Simulation summary

1. gaseous Pd(OH)(hfac)⁺, doublet, cation of: (hexafluoroacetylacetonato)(hydroxo)palladium: r2SCAN-D4//ωB97X-D3(BJ) Eel(quartet) − Eel(doublet) 1.07 eV